crystal  case  functional  remark  Si 2p core-level shift relative to the same atom in the defect-free structure [eV]
SiO2 on Si0.75Ge0.25(001) strained to Si  Si atom (bonded to 3 Si at 2.32 to 2.36 Å and 1 Ge at 2.39 Å; 3.9 Å from the defect's centre; 6.3 Å into the Si0.75Ge0.25 from the interface) at a Ge vacancy (charge -1; spin moment 1 μB; 6.3 Å into the Si0.75Ge0.25 from the interface) in a stack  PBEsol ΔSCF on HSE06 geometries  atoms' shifts narrowly missed their lab check; one small model of the interface; the alloy is an ordered stand-in; the mean of any spin-split line; the frozen core made Si's shifts 12% too large in test molecules  -0.51